Relaxed structures from a DFT study of Mn on Ge's site at the 30° Shockley partial in Ge (Fd-3m)

They can include metastable forms and reference structures, such as a clean host or a free molecule. Learned potentials proposed many of the starting structures, and made any amorphous part.

The defect in the dipole's cell (Ge575Mn, charge +1, net moment 4 μB), relaxed in r2SCAN:
576
Lattice="21.4749 -19.7064 0.976 20.3655 19.7064 -0.8394 0 0 16.0607" pbc="T T T"
Ge 12.509 9.427 -0.345
Ge 28.771 10.248 -0.277
Ge 17.219 6.148 -0.168
Ge 26.496 6.956 -0.182
Ge 19.518 9.421 -0.158
Ge 26.47 9.409 -0.199
Ge 14.846 10.244 -0.225
Ge 21.839 10.234 -0.153
Ge 14.866 12.717 -0.211
Ge 24.161 13.513 -0.152
Ge 21.943 2.861 -0.051
Ge 17.276 3.688 -0.095
Ge 24.249 3.682 -0.073
Ge 24.187 6.139 -0.135
Ge 19.541 6.96 -0.138
Ge 21.845 12.695 -0.125
Ge 17.206 13.529 -0.139
Ge 17.261 15.995 -0.057
Ge 24.201 15.972 -0.082
Ge 19.606 16.811 -0.036
Ge 19.746 -0.415 0.088
Ge 15.197 0.406 0.073
Ge 22.047 0.403 0.068
Ge 12.932 -0.429 0.153
Ge 12.967 -2.9 0.286
Ge 26.895 -2.87 0.268
Ge 29.309 -6.973 0.419
Ge 31.633 -3.646 0.433
Ge 10.744 -6.303 0.461
Ge 31.632 -6.123 0.513
Ge 10.737 -3.895 0.457
Ge 8.407 -7.025 0.582
Ge 6.137 -2.894 0.694
Ge 33.946 -2.768 0.686
Ge 6.205 -0.408 0.87
Ge 3.948 0.429 0.972
Ge 41.283 -0.423 1.114
Ge 38.994 0.413 1.17
Ge 4.234 2.887 1.205
Ge 6.601 3.689 1.279
Mn 34.252 -0.408 1.364
Ge 6.649 6.157 1.369
Ge 34.575 3.739 1.512
Ge 34.583 6.183 1.549
Ge 8.997 6.943 1.578
Ge 11.344 10.279 1.633
Ge 13.708 6.14 1.742
Ge 29.964 7 1.685
Ge 29.943 9.441 1.699
Ge 9.6 -0.652 1.789
Ge 11.434 2.812 1.751
Ge 32.289 2.891 1.773
Ge 13.753 3.674 1.829
Ge 27.67 6.146 1.813
Ge 16.036 6.963 1.822
Ge 16.021 9.429 1.795
Ge 18.35 10.242 1.844
Ge 25.31 10.225 1.816
Ge 25.309 12.677 1.837
Ge 18.456 2.864 1.937
Ge 25.424 2.862 1.935
Ge 20.77 3.679 1.944
Ge 27.722 3.689 1.877
Ge 20.709 6.139 1.879
Ge 23.024 6.953 1.871
Ge 22.998 9.41 1.852
Ge 18.363 12.707 1.871
Ge 20.69 13.52 1.889
Ge 23.068 16.807 1.946
Ge 25.56 0.403 2.03
Ge 20.744 15.981 1.966
Ge 16.285 -0.419 2.134
Ge 23.256 -0.417 2.065
Ge 30.116 -0.384 2.074
Ge 11.747 0.386 2.133
Ge 18.585 0.407 2.092
Ge 18.764 -16.818 2.2
Ge 21.084 -15.988 2.176
Ge 21.068 -3.69 2.21
Ge 16.419 -2.877 2.226
Ge 23.382 -2.875 2.214
Ge 21.141 -13.527 2.257
Ge 16.522 -12.695 2.314
Ge 23.465 -12.71 2.267
Ge 16.524 -10.243 2.339
Ge 23.482 -10.246 2.301
Ge 18.836 -9.423 2.298
Ge 25.81 -9.436 2.344
Ge 18.812 -6.966 2.283
Ge 25.797 -6.97 2.324
Ge 14.171 -6.167 2.349
Ge 21.126 -6.149 2.271
Ge 14.126 -3.712 2.292
Ge 28.088 -3.686 2.318
Ge 28.125 -6.153 2.401
Ge 9.579 -3.008 2.43
Ge 30.404 -2.823 2.376
Ge 30.491 -10.277 2.507
Ge 11.896 -9.465 2.462
Ge 11.879 -7.025 2.48
Ge 32.831 -6.939 2.555
Ge 7.251 -6.219 2.606
Ge 7.274 -3.779 2.649
Ge 32.303 0.533 2.557
Ge 35.167 -6.102 2.737
Ge 35.177 -3.604 2.75
Ge 7.579 0.378 2.795
Ge 37.562 -2.857 2.915
Ge 2.832 -0.426 2.971
Ge 0.548 0.418 3.033
Ge 37.796 -0.39 3.152
Ge 35.538 0.54 3.271
Ge 7.802 2.825 3.269
Ge 35.716 2.962 3.515
Ge 10.176 6.084 3.621
Ge 33.433 7.003 3.576
Ge 10.173 3.587 3.683
Ge 31.117 3.863 3.71
Ge 31.098 6.273 3.703
Ge 12.509 6.945 3.72
Ge 12.51 9.43 3.669
Ge 28.788 10.232 3.735
Ge 17.213 6.142 3.846
Ge 26.507 6.962 3.826
Ge 26.476 9.415 3.813
Ge 14.841 10.265 3.779
Ge 14.851 12.747 3.787
Ge 14.947 2.856 3.881
Ge 28.88 2.877 3.886
Ge 17.27 3.68 3.921
Ge 24.256 3.679 3.938
Ge 24.199 6.138 3.877
Ge 19.536 6.957 3.876
Ge 19.518 9.42 3.854
Ge 21.839 10.235 3.86
Ge 21.853 12.697 3.885
Ge 17.196 13.538 3.872
Ge 24.172 13.513 3.859
Ge 17.241 16.005 3.947
Ge 24.223 15.975 3.925
Ge 28.896 0.405 4.034
Ge 21.95 2.862 3.962
Ge 19.587 16.814 3.98
Ge 19.794 -0.414 4.089
Ge 26.631 -0.42 4.099
Ge 15.073 0.402 4.121
Ge 22.094 0.405 4.069
Ge 22.221 -16.817 4.177
Ge 17.655 -15.953 4.237
Ge 24.559 -15.987 4.195
Ge 17.592 -3.696 4.234
Ge 24.56 -3.695 4.247
Ge 19.896 -2.871 4.206
Ge 12.766 -0.455 4.23
Ge 17.682 -13.505 4.305
Ge 24.622 -13.524 4.28
Ge 19.994 -12.691 4.273
Ge 26.961 -12.713 4.342
Ge 19.999 -10.235 4.304
Ge 22.317 -9.423 4.304
Ge 15.343 -6.974 4.344
Ge 22.294 -6.964 4.289
Ge 17.65 -6.152 4.291
Ge 24.615 -6.155 4.315
Ge 12.969 -2.903 4.308
Ge 26.876 -2.869 4.285
Ge 13.067 -10.27 4.438
Ge 26.988 -10.242 4.367
Ge 15.367 -9.426 4.356
Ge 29.335 -6.943 4.435
Ge 29.326 -9.428 4.486
Ge 10.698 -6.175 4.483
Ge 31.671 -6.078 4.527
Ge 10.68 -3.712 4.487
Ge 31.683 -3.58 4.456
Ge 8.404 -7.025 4.597
Ge 6.183 -2.925 4.699
Ge 34.074 -2.809 4.821
Ge 6.404 -0.458 4.815
Ge 4.102 0.408 4.933
Ge 32.276 0.657 5.066
Ge 41.21 -0.421 5.153
Ge 38.916 0.422 5.217
Ge 4.258 2.878 5.207
Ge 34.446 -0.378 5.274
Ge 6.617 3.681 5.273
Ge 6.659 6.152 5.373
Ge 34.579 3.813 5.526
Ge 34.586 6.238 5.579
Ge 9.003 6.943 5.587
Ge 11.344 10.279 5.647
Ge 32.283 3.018 5.657
Ge 29.957 7.009 5.749
Ge 29.942 9.448 5.741
Ge 11.403 2.794 5.78
Ge 13.736 3.656 5.849
Ge 13.698 6.128 5.76
Ge 27.662 6.154 5.835
Ge 16.028 6.96 5.833
Ge 16.017 9.43 5.798
Ge 25.31 10.221 5.83
Ge 18.461 2.864 5.947
Ge 27.71 3.699 5.883
Ge 20.712 6.139 5.89
Ge 23.026 6.952 5.881
Ge 22.998 9.409 5.864
Ge 18.349 10.239 5.853
Ge 18.366 12.705 5.874
Ge 25.304 12.672 5.857
Ge 20.695 13.519 5.896
Ge 23.079 16.808 5.948
Ge 30.232 -0.368 5.986
Ge 25.415 2.865 5.959
Ge 20.773 3.68 5.955
Ge 20.752 15.981 5.967
Ge 16.323 -0.42 6.099
Ge 23.218 -0.418 6.118
Ge 18.614 0.408 6.074
Ge 25.508 0.408 6.1
Ge 18.755 -16.814 6.23
Ge 21.079 -15.985 6.199
Ge 21.064 -3.689 6.229
Ge 16.424 -2.878 6.232
Ge 23.376 -2.874 6.234
Ge 21.136 -13.524 6.275
Ge 16.533 -12.678 6.328
Ge 23.461 -12.703 6.286
Ge 23.484 -10.239 6.317
Ge 18.839 -9.416 6.317
Ge 18.811 -6.961 6.304
Ge 25.806 -6.959 6.338
Ge 21.124 -6.147 6.29
Ge 14.131 -3.715 6.312
Ge 28.101 -3.664 6.329
Ge 11.577 0.359 6.254
Ge 16.528 -10.229 6.357
Ge 11.896 -9.467 6.45
Ge 25.813 -9.426 6.362
Ge 11.883 -7.029 6.444
Ge 14.176 -6.17 6.357
Ge 28.137 -6.135 6.413
Ge 30.434 -2.807 6.395
Ge 30.494 -10.277 6.521
Ge 32.833 -6.94 6.577
Ge 7.244 -6.225 6.627
Ge 9.548 -3 6.578
Ge 7.253 -3.788 6.697
Ge 35.176 -6.14 6.779
Ge 35.21 -3.666 6.855
Ge 2.898 -0.424 6.921
Ge 7.398 0.415 6.915
Ge 37.576 -2.876 6.952
Ge 0.607 0.417 6.993
Ge 9.534 -0.648 7.249
Ge 37.745 -0.408 7.228
Ge 7.767 2.847 7.302
Ge 35.443 0.451 7.375
Ge 35.658 2.917 7.502
Ge 10.166 6.087 7.639
Ge 33.428 7.026 7.607
Ge 10.155 3.594 7.704
Ge 31.154 3.719 7.735
Ge 31.133 6.176 7.724
Ge 12.504 6.942 7.735
Ge 12.511 9.426 7.682
Ge 26.495 6.959 7.846
Ge 26.47 9.411 7.831
Ge 14.849 10.241 7.797
Ge 28.771 10.249 7.753
Ge 14.872 12.713 7.81
Ge 14.963 2.855 7.893
Ge 28.868 2.895 7.895
Ge 17.278 3.687 7.932
Ge 17.22 6.147 7.856
Ge 24.187 6.14 7.895
Ge 19.542 6.96 7.888
Ge 19.519 9.421 7.866
Ge 21.84 10.233 7.874
Ge 21.846 12.695 7.9
Ge 17.213 13.52 7.885
Ge 24.162 13.512 7.875
Ge 24.202 15.971 7.943
Ge 29.054 0.445 7.995
Ge 21.941 2.862 7.98
Ge 24.247 3.684 7.957
Ge 17.274 15.982 7.963
Ge 19.615 16.808 7.991
Ge 19.743 -0.414 8.121
Ge 26.752 -0.41 8.083
Ge 15.199 0.405 8.103
Ge 22.042 0.404 8.102
Ge 22.238 -16.818 8.184
Ge 24.574 -15.99 8.198
Ge 19.887 -2.871 8.224
Ge 12.934 -0.429 8.183
Ge 17.615 -15.981 8.257
Ge 17.663 -13.521 8.324
Ge 24.629 -13.527 8.287
Ge 19.982 -12.704 8.291
Ge 19.996 -10.243 8.32
Ge 22.316 -9.426 8.321
Ge 22.299 -6.964 8.303
Ge 17.639 -6.148 8.31
Ge 24.622 -6.15 8.329
Ge 17.583 -3.691 8.251
Ge 24.567 -3.688 8.26
Ge 12.967 -2.901 8.316
Ge 26.89 -2.865 8.299
Ge 26.968 -12.722 8.351
Ge 26.989 -10.248 8.38
Ge 15.361 -9.427 8.375
Ge 15.332 -6.975 8.365
Ge 13.046 -10.237 8.463
Ge 29.325 -9.432 8.5
Ge 29.329 -6.947 8.452
Ge 10.745 -6.304 8.492
Ge 31.663 -6.089 8.548
Ge 10.738 -3.897 8.487
Ge 31.664 -3.593 8.488
Ge 8.407 -7.024 8.612
Ge 6.139 -2.896 8.722
Ge 34.039 -2.829 8.876
Ge 6.21 -0.41 8.892
Ge 3.955 0.429 8.991
Ge 41.302 -0.426 9.13
Ge 39.018 0.416 9.189
Ge 4.237 2.887 9.233
Ge 6.603 3.688 9.307
Ge 34.267 -0.388 9.382
Ge 6.65 6.156 9.398
Ge 34.569 3.767 9.553
Ge 34.584 6.206 9.589
Ge 8.998 6.941 9.607
Ge 29.955 7.015 9.727
Ge 29.939 9.453 9.737
Ge 11.345 10.27 9.662
Ge 9.599 -0.653 9.818
Ge 11.433 2.811 9.78
Ge 32.264 2.995 9.78
Ge 13.709 6.137 9.769
Ge 27.664 6.155 9.847
Ge 16.038 6.956 9.847
Ge 16.025 9.419 9.816
Ge 25.31 10.226 9.847
Ge 13.753 3.671 9.858
Ge 27.714 3.699 9.91
Ge 20.708 6.141 9.909
Ge 23.023 6.955 9.902
Ge 22.997 9.412 9.882
Ge 18.353 10.236 9.87
Ge 18.369 12.699 9.897
Ge 25.308 12.678 9.868
Ge 20.695 13.516 9.916
Ge 18.456 2.866 9.967
Ge 25.418 2.867 9.968
Ge 20.77 3.682 9.975
Ge 20.75 15.976 9.994
Ge 23.073 16.805 9.974
Ge 23.25 -0.416 10.101
Ge 30.098 -0.393 10.076
Ge 18.584 0.41 10.125
Ge 25.55 0.409 10.07
Ge 18.769 -16.819 10.232
Ge 21.089 -15.988 10.205
Ge 21.065 -3.689 10.241
Ge 23.378 -2.873 10.245
Ge 16.284 -0.418 10.166
Ge 11.747 0.384 10.162
Ge 21.142 -13.527 10.286
Ge 16.527 -12.689 10.349
Ge 23.466 -12.709 10.298
Ge 23.483 -10.246 10.331
Ge 18.837 -9.421 10.329
Ge 18.812 -6.964 10.314
Ge 21.125 -6.148 10.302
Ge 14.125 -3.709 10.323
Ge 28.085 -3.68 10.349
Ge 16.419 -2.875 10.258
Ge 16.525 -10.238 10.372
Ge 25.812 -9.433 10.375
Ge 25.8 -6.967 10.353
Ge 14.17 -6.165 10.382
Ge 28.128 -6.147 10.432
Ge 30.407 -2.824 10.427
Ge 32.254 0.635 10.413
Ge 30.492 -10.279 10.537
Ge 11.894 -9.458 10.501
Ge 11.878 -7.02 10.516
Ge 9.578 -3.009 10.46
Ge 32.84 -6.951 10.59
Ge 7.251 -6.22 10.638
Ge 7.273 -3.779 10.68
Ge 35.19 -6.165 10.786
Ge 7.577 0.376 10.824
Ge 35.235 -3.697 10.863
Ge 37.606 -2.899 10.956
Ge 2.85 -0.429 10.991
Ge 0.572 0.415 11.05
Ge 37.903 -0.441 11.184
Ge 35.642 0.387 11.301
Ge 7.801 2.823 11.299
Ge 35.702 2.872 11.503
Ge 33.435 7 11.621
Ge 10.171 3.584 11.713
Ge 10.174 6.079 11.65
Ge 31.096 6.282 11.742
Ge 12.508 6.936 11.749
Ge 12.511 9.42 11.699
Ge 31.111 3.873 11.758
Ge 26.474 9.418 11.847
Ge 14.85 10.229 11.811
Ge 28.786 10.234 11.774
Ge 14.872 12.695 11.827
Ge 14.947 2.856 11.912
Ge 28.876 2.885 11.915
Ge 17.212 6.144 11.877
Ge 24.197 6.14 11.91
Ge 19.536 6.958 11.908
Ge 26.504 6.965 11.862
Ge 19.517 9.42 11.886
Ge 21.839 10.235 11.892
Ge 21.852 12.697 11.918
Ge 17.208 13.512 11.906
Ge 24.172 13.513 11.891
Ge 21.95 2.864 11.994
Ge 17.269 3.682 11.953
Ge 24.256 3.682 11.973
Ge 17.262 15.973 11.996
Ge 24.223 15.975 11.958
Ge 19.601 16.803 12.013
Ge 19.793 -0.412 12.123
Ge 26.651 -0.415 12.125
Ge 22.093 0.407 12.105
Ge 28.922 0.414 12.063
Ge 22.226 -16.819 12.206
Ge 24.562 -15.988 12.224
Ge 19.895 -2.87 12.238
Ge 15.072 0.403 12.153
Ge 17.637 -15.988 12.265
Ge 17.673 -13.528 12.336
Ge 24.623 -13.525 12.309
Ge 19.987 -12.706 12.303
Ge 19.994 -10.245 12.334
Ge 22.313 -9.429 12.334
Ge 22.292 -6.968 12.318
Ge 17.65 -6.151 12.323
Ge 24.613 -6.156 12.344
Ge 17.592 -3.695 12.265
Ge 24.556 -3.695 12.274
Ge 12.968 -2.902 12.339
Ge 26.871 -2.868 12.314
Ge 12.764 -0.454 12.261
Ge 26.961 -12.716 12.371
Ge 26.987 -10.245 12.396
Ge 15.367 -9.425 12.389
Ge 15.343 -6.973 12.376
Ge 13.068 -10.271 12.475
Ge 29.325 -9.433 12.515
Ge 29.334 -6.949 12.465
Ge 10.696 -6.171 12.517
Ge 10.678 -3.708 12.52
Ge 31.69 -3.6 12.494
Ge 8.402 -7.023 12.633
Ge 31.672 -6.095 12.558
Ge 6.182 -2.925 12.73
Ge 6.402 -0.458 12.847
Ge 34.085 -2.855 12.868
Ge 4.099 0.406 12.966
Ge 32.349 0.612 12.988
Ge 41.261 -0.432 13.173
Ge 38.989 0.411 13.236
Ge 4.257 2.875 13.239
Ge 34.507 -0.434 13.304
Ge 6.616 3.677 13.303
Ge 6.657 6.148 13.403
Ge 34.603 3.743 13.548
Ge 34.598 6.188 13.602
Ge 9.001 6.936 13.617
Ge 32.302 2.967 13.665
Ge 11.341 10.267 13.676
Ge 11.402 2.795 13.811
Ge 13.697 6.127 13.792
Ge 29.962 6.999 13.793
Ge 16.019 9.422 13.839
Ge 29.944 9.441 13.778
Ge 13.735 3.655 13.88
Ge 27.716 3.698 13.921
Ge 20.71 6.141 13.922
Ge 27.663 6.153 13.868
Ge 16.028 6.954 13.869
Ge 23.024 6.953 13.914
Ge 22.995 9.41 13.897
Ge 18.35 10.235 13.89
Ge 25.308 10.222 13.864
Ge 18.368 12.7 13.917
Ge 25.302 12.674 13.89
Ge 20.696 13.517 13.932
Ge 30.287 -0.379 13.988
Ge 18.46 2.866 13.98
Ge 25.42 2.864 13.992
Ge 20.772 3.682 13.988
Ge 20.755 15.978 14.007
Ge 23.08 16.808 13.983
Ge 16.321 -0.42 14.13
Ge 23.232 -0.417 14.147
Ge 18.612 0.409 14.106
Ge 25.528 0.407 14.131
Ge 21.081 -15.987 14.226
Ge 18.761 -16.822 14.257
Ge 21.137 -13.527 14.305
Ge 23.461 -12.705 14.316
Ge 23.482 -10.242 14.346
Ge 18.838 -9.422 14.347
Ge 18.81 -6.965 14.334
Ge 21.124 -6.149 14.32
Ge 14.131 -3.714 14.343
Ge 21.065 -3.69 14.259
Ge 16.423 -2.877 14.263
Ge 23.377 -2.875 14.264
Ge 11.574 0.359 14.286
Ge 16.533 -12.692 14.358
Ge 16.526 -10.24 14.386
Ge 25.811 -9.431 14.392
Ge 25.802 -6.963 14.366
Ge 14.176 -6.169 14.388
Ge 28.133 -6.143 14.441
Ge 28.092 -3.67 14.35
Ge 30.424 -2.826 14.42
Ge 11.895 -9.467 14.483
Ge 11.882 -7.028 14.475
Ge 30.491 -10.285 14.55
Ge 32.829 -6.957 14.609
Ge 9.546 -2.998 14.61
Ge 7.242 -6.223 14.661
Ge 7.251 -3.785 14.73
Ge 35.183 -6.188 14.797
Ge 35.208 -3.735 14.886
Ge 7.393 0.415 14.95
Ge 37.573 -2.894 14.976
Ge 2.897 -0.423 14.96
Ge 0.606 0.413 15.037
Ge 37.812 -0.424 15.208
Ge 9.53 -0.646 15.283
Ge 7.766 2.848 15.334
Ge 35.525 0.337 15.434
Ge 35.675 2.834 15.528
Ge 33.437 7.003 15.626
Ge 10.153 3.594 15.736
Ge 10.165 6.088 15.671
Ge 31.19 3.658 15.778
Ge 31.15 6.131 15.753
Ge 12.503 6.943 15.768
Ge 14.961 2.855 15.924
Ge 28.885 2.883 15.924
Ge 29.105 0.436 16.023
Ge 26.787 -0.414 16.108
Ge 22.234 -16.82 16.215
Ge 24.569 -15.995 16.229
Ge 17.609 -15.993 16.283
Ge 24.625 -13.533 16.318
Ge 19.981 -12.708 16.321
Ge 19.996 -10.246 16.35
Ge 22.3 -6.965 16.333
Ge 17.638 -6.151 16.339
Ge 17.584 -3.693 16.281
Ge 24.57 -3.688 16.289
Ge 19.888 -2.873 16.254
Ge 17.664 -13.533 16.353
Ge 26.963 -12.731 16.381
Ge 26.981 -10.261 16.409
Ge 15.36 -9.432 16.403
Ge 22.316 -9.427 16.351
Ge 15.331 -6.979 16.393
Ge 24.623 -6.151 16.359
Ge 13.05 -10.254 16.485
Ge 29.313 -9.45 16.529
